DFT results

[r2SCAN] CdHg3S2TeSe in Imm2, orthorhombic, Imm2-type order, 100% pairs of dissimilar atoms: mass density = 7.024 g cm⁻³, average nearest-neighbor distance = 2.624 Å, a = 8.692 Å, unit-cell parameter b = 8.714 Å, unit-cell parameter c = 12.30 Å
[PET-OMat-S (machine-learned potential)] AuCu2In2 intermetallic in I4mm, tetragonal: elastic constant C11 = 76.71 GPa, elastic constant C12 = 73.58 GPa, elastic constant C13 = 60.43 GPa, elastic constant C33 = 94.12 GPa, elastic constant C44 = -36.20 GPa
[mTASK] ordered BaIn2.5Al1.5 in P-4m2, tetragonal, pressure: 0.5 GPa (remark: doubtful): DOS near EF (about ±0.2 eV) = 0.226 states/eV per atom
[PET-OMAD-S (machine-learned potential)] SrPtSbAs in P-1: polycrystalline transverse sound velocity = 1.608 km s⁻¹, Debye temperature from elastic wave velocities = 187.2 K
[PET-MAD-S 1.6 (machine-learned potential)] AgGa3As2Te2 in P-4m2 (remark: without LO-TO splitting): ω_max(Γ) = 255 cm⁻¹
[SevenNet-0 (machine-learned potential)] CrRh2Te4 in C2/m, -2% biaxial strain in the (100) plane: mean atomic volume = 23.2 Å3/atom
[SevenNet-0 (machine-learned potential)] AgCu2GaTe4 (silver copper gallium telluride) in I-42m, tetragonal: wavenumber of the lowest-lying optical phonon at the Brillouin zone centre (negative if imaginary) = 30.29 cm⁻¹
[SevenNet-l3i5 (machine-learned potential)] Hf2FeCo2 in Immm: mean atomic volume = 15.2 Å3/atom
[WC] Sc5Co4Pb intermetallic in P4/mmm, tetragonal: calculated band gap = 0.00 eV
[PBEsol] RbAg2AuS2 in C2/c: mean atomic volume = 27.4 Å3/atom
[PBEsol] Mn4Ga2GeC in P-3m1, trigonal: net spin moment = 1.07 μB/atom
[r2SCAN] CaRhAs (calcium rhodium arsenide) in P2_13, cubic, pressure: 4 GPa: a = 6.280 Å, mass density = 5.845 g cm⁻³, average nearest-neighbor distance = 2.555 Å, minimum distance from Ca to its nearest neighbors = 3.037 Å, maximum first-shell bond length around calcium = 3.851 Å, relative volume variation = -4.066 %
[MACE-MPA-0 (machine-learned potential)] MoFe3Te4 (molybdenum iron telluride) in P-43m, cubic: formation enthalpy = 0.09 eV atom⁻¹
[HSE06+D3(BJ)] SrCaSb4O8 in Cm, monoclinic: optical absorption threshold at 10 per micron = 4.247 eV, optical reflectivity at a wavelength of 589 nm = 12.31 %, index of refraction at 589 nm = 2.081, imaginary part of the refractive index at 589 nm = 0.000, index of refraction at 193 nm = 2.210, imaginary part of the refractive index at 193 nm = 1.182
[GAM] Co3CuMg2 intermetallic in P3m1, trigonal, pressure: 4.5 GPa: mean atomic volume = 13.3 Å3/atom
[HSE06+D3] TiSHCl in R3m: a = 3.240 Å, unit-cell parameter c = 19.26 Å, mass density = 3.310 g cm⁻³, average nearest-neighbor distance = 2.168 Å, minimum distance from Ti to its nearest neighbors = 1.871 Å, maximum first-shell bond length around titanium = 1.871 Å
[HSE06] Ba2Pt3CuSn4 in P-4m2: mean atomic volume = 24.0 Å3/atom
[MVS] C20H12Cl2N4O4 in Cc (remark: doubtful): electron effective mass m* = 8.28 m_e
[PBEsol] Mn2FeZnC (manganese iron zinc carbide) in P4/mmm, tetragonal: bulk modulus B0 = 161 GPa
[rev-vdW-DF2] Pb3Cl2Br4 in P-3m1, on the lattice of Sn3Cl2Br4: median energy of optical transitions = 5.290 eV
[SCAN+rVV10] AlB4N3As2 in R3m, rhombohedral: mean atomic volume = 10.0 Å3/atom
[PBEsol] Y2NiCd intermetallic in P2_1/m, monoclinic: mean atomic volume = 22.3 Å3/atom
[LDA] CaPbC2O6 in R-3: formation enthalpy = -2.14 eV atom⁻¹
[MS1] KFeF6 (potassium iron fluoride) in R-3, rhombohedral: mean atomic volume = 14.3 Å3/atom